Simulation summary

gas-phase ion-pair formation e⁻ + InMeBr2 → InBr2⁻ + CH3⁺ + e⁻ by r²SCAN-D4//ωB97X-D3(BJ) (remark: not checked against measurements) → thermochemical reaction threshold ΔE(0 K) 9.29 eV
gas-phase dissociative ionization e⁻ + SnMe2(CF3) → SnMe2⁺ + CF3 + 2 e⁻ by r²SCAN-D4//ωB97X-D3(BJ) (remark: not checked against measurements) → thermochemical reaction threshold ΔE(0 K) 9.25 eV
gas-phase dissociative electron attachment e⁻ + RhCp(CO)(SMe2) → RhCp(SMe2)⁻ + CO by B2GP-PLYP-D3(BJ)//ωB97X-D3(BJ) (remark: not checked against measurements) → thermochemical reaction threshold ΔE(0 K) 1.83 eV
gas-phase dissociative ionization e⁻ + AcOEt → OAc⁺ (rearranged) + C2H5 + 2 e⁻, parent molecule: ethyl acetate by PBE0-D3(BJ)//ωB97X-D3(BJ) → thermochemical reaction threshold ΔE(0 K) 11.43 eV
the gas-phase dissociative electron attachment e⁻ + Al(iPr)Cl2 → Al(iPr)Cl⁻ + Cl by ωB97M-V//ωB97X-D3(BJ) (remark: not checked against measurements) → thermochemical reaction threshold ΔE(0 K) 3.50 eV
the gas-phase dissociative ionization e⁻ + W(NtBu)2(NMe2) → W(NtBu)2 + NMe2⁺ + 2 e⁻ by PBE0-D3(BJ)//ωB97X-D3(BJ) (remark: not checked against measurements; a ground state's spin is unsure; the ion is taken intact, though it has a lower isomer) → thermochemical reaction threshold ΔE(0 K) 12.58 eV
dissociative electron attachment to gas-phase AsH2(CF3) yielding H⁻ and AsH(CF3) by PBE0-D3(BJ)//ωB97X-D3(BJ) (remark: not checked against measurements) → thermochemical reaction threshold ΔE(0 K) 2.46 eV
gas-phase dissociative electron attachment e⁻ + Nb(NtBu)H2 → Nb(NtBu)H + H⁻ by B2GP-PLYP-D3(BJ)//ωB97X-D3(BJ) (remark: not checked against measurements) → thermochemical reaction threshold ΔE(0 K) 2.44 eV